monoclinic GeSi3C3Sn in Pm, #6, (010) in-plane biaxial strain of -1.6% by PET-OMat-S (machine-learned potential) → energy relative to the unstrained cell 6.285 meV/atom, mean in-plane stress, positive in tension -4.757 GPa
trigonal TiTaNb2N4 in P3m1, #156 by PBEsol → volume 10.2 Å³/atom
orthorhombic HfWO5 in Amm2, #38 by LDA → volume 13.8 Å³/atom
orthorhombic TiMo6 in Fmmm, #69 by SevenNet-l3i5 (machine-learned potential) → bulk modulus 239 GPa
hexagonal Cs2ThF6 in P-62m, #189 by SevenNet-0 (machine-learned potential) → lowest optical phonon at the zone centre (negative if imaginary) 29.48 cm⁻¹
orthorhombic Ge3S2Se in Immm, #71 by PBEsol → density 5.035 g/cm³, mean distance to the nearest neighbour 2.677 Å, lattice constant a 3.827 Å, lattice constant b 5.421 Å, lattice constant c 11.48 Å, mean distance from the Ge site to its 6 nearest neighbours 2.708 Å
CaF2-type cobalt disilicide, (001) in-plane biaxial strain of -1.2% by r²SCAN → lowest optical phonon at the zone centre (negative if imaginary) 327.9 cm⁻¹
InScO3 in R3c, at 10 GPa by CHGNet 0.3.0 (machine-learned potential) → volume 11.8 Å³/atom